First-principles data

Task: estimate the r²SCAN ΔSCF on r²SCAN+rVV10 geometries result for a surface Si atom (bonded to Si and 2 Ge, and to C of the adsorbate; 0.5 Å below the adsorbate-free surface's top heavy atom) beside reacted Pt(MeCp)Me3 (split into C8H13Pt (on Ge and Si) and CH3 (on Si)) on p(2×2) asymmetric-dimer phase of clean Si0.5Ge0.5(100) (coverage 0.82 per nm²) (remark: its lab check passed, but had no case like this; one random arrangement of the alloy; other products may be lower).
Answer: Si 2p3/2 BE (vs. E_vac of the adsorbate-free surface, one-point calibration to experiment) 104.21 eV, Si 2p3/2 core-level shift with respect to the substrate line 0.00 eV, initial-state contribution to the Si 2p3/2 core-level shift relative to the substrate peak -0.01 eV and final-state contribution to the Si 2p3/2 core-level shift relative to the substrate peak 0.01 eV

Q: What does PBEsol ΔSCF on r²SCAN+rVV10 geometries give for a Si atom (in F2Si; bonded to 2 F, and to O and Si of the surface) of reacted SiF2 (turned into F2HOSi (with OH from the slab, on Si)) on OH/H-terminated Si(100)-(2×1) (one of each per dimer, all OH on the same side of the dimer row) (coverage 0.85 per nm²) (remark: its lab check passed, but had no case like this; the surface is metastable, as it has a lower form; other products may be lower)?
A: The Si 2p3/2 BE (vs. E_vac of the adsorbate-free surface, one-point calibration to experiment) is 106.58 eV and the Si 2p3/2 core-level shift with respect to the substrate line is 2.87 eV.

Q: What does r²SCAN ΔSCF on r²SCAN+rVV10 geometries give for a Si atom (in C6H15O3Si; bonded to 3 O, and to O of the surface) of reacted Si(OEt)4 (split into C6H15O3Si (on Hf and O) and C2H5O (on Hf)) on fluorinated monoclinic HfO2(001), with 7.6 bridging F per nm² (coverage 0.95 per nm²) (remark: its lab check passed, but had no case like this; one of several forms of this termination; the surface is metastable, as it has a lower form; other products may be lower)?
A: The Si 2p3/2 BE (vs. E_vac of the adsorbate-free surface, one-point calibration to experiment) is 108.40 eV.

Q: What does PBEsol ΔSCF on r²SCAN+rVV10 geometries give for a surface Si atom (bonded to 3 N, and to Cl of the adsorbate; 0.3 Å below the adsorbate-free surface's top heavy atom; Si-N 1.70 to 1.76 Å, Si-adsorbate Cl 2.08 Å; one of 2 alike) beside intact adsorbed Si2Cl6 on clean (0001) surface of β-Si3N4 (coverage 0.67 per nm²) (remark: its lab check passed, but had no case like this; the surface is metastable, as it has a lower form; partly dissociated, with a bond stretched by over 18%; at best metastable, as a reacted form is lower)?
A: The Si 2p3/2 BE (vs. E_vac of the adsorbate-free surface, one-point calibration to experiment) is 107.70 eV and the Si 2p3/2 core-level shift with respect to the substrate line is 0.97 eV.

Q: What does HSE06 ΔSCF on r²SCAN+rVV10 geometries give for a Si atom (bonded to 2 F, and to O of the surface) of intact adsorbed SiF2 on α-quartz SiO2(0001) with 9.7 geminal silanols per nm² (coverage 0.70 per nm²) (remark: its lab check passed, but had no case like this)?
A: The Si 2p3/2 BE (vs. E_vac of the adsorbate-free surface, one-point calibration to experiment) is 108.18 eV and the Si 2p3/2 core-level shift with respect to the substrate line is -0.56 eV.

Task: estimate the RPBE ΔSCF on r²SCAN+rVV10 geometries result for a surface Si atom (bonded to 4 Ni and Si, and to C of the adsorbate; 0.2 Å above the adsorbate-free surface's top heavy atom) beside intact adsorbed HCHO on clean NiSi(010) surface (indexed in Pnma with b as the shortest axis) (coverage 0.89 per nm²) (remark: its lab check passed, but had no case like this; the thin slab distorts; the surface is metastable, as it has a lower form).
Answer: EB(Si 2p3/2) (EF = 0, calibrated to one experimental line) 99.32 eV and Si 2p3/2 core-level shift with respect to the substrate line -0.36 eV